Computed values

With PET-OMat-S+D3(BJ) (machine-learned potential), we obtain for a substitutional Zn impurity at the In site (ZnIn) in trigonal InAl5P3Sb3 [P3m1] (1 out of 4) an energy of substitution of -0.45 eV.
With r2SCAN, we obtain for tetragonal IrSn4 [P4/nbm] an E_form of -0.13 eV atom⁻¹.